{"compound": "Ge dangling bond (backed by three Ge) with added OH near the GeO2/Ge(001) interface", "system": "located in Ge, interface 2 at a distance of 1.4 Å", "method": "HISS", "remark": "one site in one model; shallow levels aren't counted; a lower structure may be missing; the passivant also bonds to other atoms; its depth differs with its charge", "charge state of lowest formation energy over the whole Ge band gap [e]": 0.00}